Calculated properties

At the r2SCAN+rVV10 level, IrS8Sn3 (C2/m) shows a highest phonon frequency of 352 cm-1, a mean phonon frequency of 219 cm-1, a Debye temperature of the mean phonon frequency of 419 K, a widest phonon gap of 27 cm-1, a zero point energy of 40.6 meV/atom and an isochoric specific heat at 298 K of 0.335 J/(g K).
According to r2SCAN, cesium nitrite (P3121) has a strongest Raman line of 127 cm-1, a strongest Raman line percent of area of 23, a strongest Raman line efficiency of 96 ×10⁻⁹ per cm per sr, a total Raman efficiency of 410 ×10⁻⁹ per cm per sr and a mean electronic permittivity of 2.43.
At the r2SCAN+U level, inverse spinel nickel aluminate (P4122) shows a mean phonon frequency (Ni) of 252 cm-1, a mean phonon frequency (Al) of 441 cm-1 and a mean phonon frequency (O) of 514 cm-1.
According to r2SCAN, melilite-type Ba2Ge2OS6Zn has a highest polar longitudinal frequency of 700 cm-1.
At the r2SCAN+U level, Rb2MnF6 (Fm-3m) shows a vibrational free energy (50 K) of 48 meV/atom, a vibrational free energy (100 K) of 43 meV/atom, a vibrational free energy (200 K) of 26 meV/atom, a vibrational free energy (298 K) of -1 meV/atom, a vibrational free energy (600 K) of -122 meV/atom and a vibrational free energy (1000 K) of -340 meV/atom.
At the HSE06+SOC level, PtSnTe (Pca21) shows a undoped carriers of each sign (300 K) of 4.3e+17 per cm³, a undoped carriers of each sign (600 K) of 7.7e+18 per cm³ and a undoped carriers of each sign (900 K) of 2.9e+19 per cm³.
According to r2SCAN, normal spinel magnesium orthotitanate (at 300 K) has a frequency below which heat is carried (50%) of 111 cm-1 and a frequency below which heat is carried (90%) of 272 cm-1.
According to r2SCAN, ordered CdTe0.25Se0.75 (Pmm2) has a rms displacement along one axis (Se, 0 K) of 4.7 pm, a rms displacement along one axis (Se, 300 K) of 13.4 pm, a rms displacement along one axis (Cd, 0 K) of 4.9 pm, a rms displacement along one axis (Cd, 300 K) of 15.6 pm, a rms displacement along one axis (Te, 0 K) of 4.3 pm and a rms displacement along one axis (Te, 300 K) of 13.8 pm.
At the HSE06 level, AgAlSeTe (I212121) shows an electronic permittivity of 6.54, a refractive index of 2.56, a birefringence of 0.054, a reflectance below the gap of 0.192 and an electronic polarisability of 16.8 Å³ per formula unit.
At the r2SCAN+U level, GaMoO4 (I41md) (at 300 K) shows a cubic forces at classical thermal displacements percent of harmonic of 14, a four phonon percent of heat carrying phonons scattering of 4 and a tunnelling percent of conductivity of 4.
According to r2SCAN and HSE06, GaGd3MnS7 (P63) (remark: signs depend on the cell's orientation) has a piezoelectric stress coefficient (e14) of 0.01 C/m², a piezoelectric stress coefficient (e15) of 0.05 C/m², a piezoelectric stress coefficient (e31) of -0.02 C/m² and a piezoelectric stress coefficient (e33) of -1.26 C/m².
At the r2SCAN and r2SCAN+rVV10 level, InAlSb2 (I-42d) (remark: signs depend on the cell's orientation) shows an ions' part of the Pockels coefficient (r63) of 0.44 pm/V and an ions' part of the Pockels coefficient (r41) of 0.76 pm/V.